First-principles data

[DFT (PBEsol)] Sr3MoO6 (No. 12): cell volume per atom = 14.6 A^3/atom
[PET-OMat-S (machine-learned potential)] Pt2Pd3Si4 (No. 156): cell volume per atom = 16.4 A^3/atom